Simulation summary

## B4 Br1 Cl1 La2 O8 (P1)
GGA-PBE results
remark: doubtful: it includes the strain energy of another functional's geometry
energy relative to the composition-weighted average of LaB2O4Cl and LaB2O4Br in their P-1 forms: 1.502 meV atom⁻¹